DFT results

Na2AgNpSe4 (P2/m, No. 10)
functional: DFT (r2SCAN)
Ag 4d orbital occupancy per atom: 9.7
centre of gravity of the occupied Ag 4d states with respect to the Fermi energy: -3.74 eV
Np 6d orbital occupancy per atom: 2.3
Np 5f orbital occupancy per atom: 4.0
centre of gravity of the occupied Np 5f states with respect to the Fermi energy: -1.10 eV
Se 4p orbital occupancy per atom: 4.7